DFT results

Hf$_{3}$ZrC$_{2}$Sn$_{2}$ (P3m1), (11$\bar{2}$0) surface, 5.0 Å film | PET-MAD-S 1.6 (machine-learned potential) | surface energy 2.13 J/m²
CdZnSiGeAs$_{4}$ (I$\bar{4}$) | r2SCAN | calculated band gap 0.92 eV
ScPtPdIn (F-43m), Cd substituting for In, 1 in 8 | r²SCAN+SOC | density of states within about 0.4 eV of the Fermi level 0.464 states/eV per atom
Zr2Ti2Fe2As3 (Amm2) | HSE06 | calculated band gap 0.00 eV
InGaSe$_{3}$ (indium gallium selenide) (Cmc2$_{1}$), isolated sheet, 2 layers | rVV10 | cleavage energy 0.35 J/m²
YSc$_{4}$N$_{5}$ (yttrium scandium nitride) (C2/m), (100) surface, 13.9 Å film | r2SCAN | calculated band gap 0.58 eV
Y8As3Te4S (R-3m), Cl substituting for Te (site 2 of 2), 25% Cl | PBEsol | density of states within about 0.4 eV of the Fermi level 0.401 states/eV per atom
Cu3Sn (P63/mmc), (0001) surface, 6.4 Å film | r2SCAN | surface energy 1.07 J/m²
Pt$_{5}$S$_{2}$Se$_{6}$Te$_{2}$ (Cm), neutral Pt-site vacancy ($\mathrm{V_{Pt}}$) (next to 2 S, 3 Se and 1 Te), 30-atom cell | GFN1-xTB (tight binding) | density of states within about 0.4 eV of the Fermi level 0.414 states/eV per atom
MgCdAgInS$_{4}$ (Cm) | PET-MAD-S 1.6 (machine-learned potential) | volume 24.3 Å³ per atom
Cs$_{2}$PdH$_{4}$ (cesium palladium hydride) (P4$_{2}$/mnm), (100) surface, 15.3 Å film | HSE06 | electron affinity 0.90 eV
PtAu$_{4}$ intermetallic (I4/m), (101) surface, 3.4 Å film | BEEF-vdW | work function 5.44 eV
Ta$_{4}$ZnGaC$_{2}$ (tantalum zinc gallium carbide) (P$\bar{6}$m2) | PBEsol | elastic constant C33 301.5 GPa | elastic constant C44 131.9 GPa | Poisson's ratio (Hill average) 0.254 | longitudinal speed of sound in a polycrystal 5.231 km/s | transverse speed of sound in a polycrystal 3.005 km/s | elastic Debye temperature 412.0 K
Al$_{2}$Se$_{3}$ (aluminum selenide) (Imm2), (110) surface, 7.3 Å film | HSE06 | mean distance to the nearest neighbour 2.313 Å | distance between the film's outermost nuclei 6.306 Å | shortest distance between two atoms 2.279 Å
ordered PuSb$_{0.75}$P$_{0.25}$ (Pm$\bar{3}$m) | r2SCAN | energy of formation -1.11 eV per atom
Ru$_{2}$Rh$_{2}$NiAl$_{5}$ intermetallic, film with its surfaces parallel to the (110) planes, about 8 Å thick, with Cu for the outermost Ru | HSE06 | calculated band gap 0.00 eV
monoclinic Cu2SiS3 (Cc), Ag substituting for Si, 1 in 6 | r2SCAN | lattice constant a 6.350 Å | lattice constant b 11.12 Å | lattice constant c 6.374 Å | mean distance from the doped site to its 4 nearest neighbours 2.443 Å | change in volume per atom 1.840 %
chalcopyrite-type CuPN$_{2}$, Pt substitutional on P ($\mathrm{Pt_{P}}$), 10% Pt | HISS (remark: doubtful: the cell isn't fully relaxed) | calculated widest gap near the Fermi level 1.952 eV | calculated gap between filled and empty levels 1.344 eV | net spin moment of the cell 1 μB | largest spin moment on one atom 0.553 μB
NbMn$_{8}$Ru$_{3}$ intermetallic (P3m1), neutral Nb antisite on the Mn site ($\mathrm{Nb_{Mn}}$) (site 1 of 4), 36-atom cell | PBEsol | density of states within about 0.4 eV of the Fermi level 1.072 states/eV per atom
MnRhNiGa intermetallic (F$\bar{4}$3m) | MACE-MPA-0 (machine-learned potential) | volume 13.3 Å³ per atom
RuPt$_{2}$CuAl$_{2}$ intermetallic (P$\bar{4}$m2), neutral Cu-site vacancy ($\mathrm{V_{Cu}}$), 24-atom cell | HSE06 | density of states within about 0.4 eV of the Fermi level 0.439 states/eV per atom
Y$_{3}$Sc$_{3}$In$_{2}$N$_{8}$ (yttrium scandium indium nitride) (Pm), neutral Sc interstitial ($\mathrm{Sc_{i}}$), 32-atom cell, from the pure elements | HSE06 (remark: doubtful: it includes the strain energy of another functional's geometry) | defect formation energy 5.20 eV
Co$_{4}$Cu intermetallic (I4/m) | PBEsol+DMFT | largest lasting moment of a d shell in the paramagnet 0.960 μB | largest instantaneous moment of a d shell 1.655 μB | mass enhancement of the quasiparticles 2.713
TiTa$_{2}$W$_{3}$ intermetallic (P4/mmm), Mo substitutional on Ta ($\mathrm{Mo_{Ta}}$), 1 in 8 | r²SCAN+SOC | substitution energy -0.10 eV
BiAs$_{2}$SbSe$_{2}$Te$_{4}$ (Pm) | LDA (remark: doubtful: it includes the strain energy of another functional's geometry) | energy of mixing from Bi3SbSe2Te4 and As3SbSe2Te4 in the R3m structure 22.97 meV/atom
Ga8Te3SeS4 (P1), neutral Ga interstitial, 32-atom cell, from the pure elements | vdW-DF (remark: doubtful: it includes the strain energy of another functional's geometry) | defect formation energy 1.62 eV
ZrS$_{2}$Br$_{2}$ (P$\bar{1}$), isolated sheet, 4 layers | rVV10 | cleavage energy 0.29 J/m²
WMo9 (P4/mmm), (101) surface, 9.2 Å film | optPBE-vdW | work function 4.04 eV
Ti$_{4}$AuAsN$_{2}$ (P$\bar{6}$m2) | optB88-vdW | density of states within about 0.4 eV of the Fermi level 0.539 states/eV per atom
Hf3ZrO (Pm-3m), N substituting for O, 25% N | PBEsol | density of states within about 0.4 eV of the Fermi level 0.738 states/eV per atom
PdAgO2 (P2/m) | MS0 | calculated band gap 0.31 eV
Mg$_{2}$Al$_{2}$Se$_{3}$Te$_{2}$ (P$\bar{3}$m1) | PBEsol+D3(BJ) | lowest optical phonon at the zone centre (negative if imaginary) 34.53 cm⁻¹